Q: What does LAK with a full core hole on r2SCAN geometries give for an O atom (of a hydroxyl; neighbours Ga at 1.89 Å (which has 4 O), Ga at 1.94 Å (4 O); H at 0.968 Å; 0.97 Å from the defect) at interstitial H (charge +1; as a hydroxyl; nearest metals Ga at 2.5 Å, Ga at 2.6 Å, Ga at 3.1 Å, Ga at 3.4 Å and Ga at 3.5 Å) in a-GaZnO (Ga:Zn = 5:1) (remark: such values missed their lab check; a learned potential made the glass)?
A: The O K-edge NEXAFS onset shift referenced to the same atom without the defect is 3.02 eV and the defect-induced shift of the same atom's O K-edge absorption centroid is 1.12 eV.